Simulation summary

ωB97X-D3(BJ) predicts that gaseous Fe(CO)4(PF3)⁻ (doublet, anion of: tetracarbonyl(trifluorophosphine)iron) (remark: the ion is at best metastable) has a maximum Hirshfeld spin population on a single CO ligand of 0.51 and a Hirshfeld-partitioned spin population on coordinated PF3 of 0.02.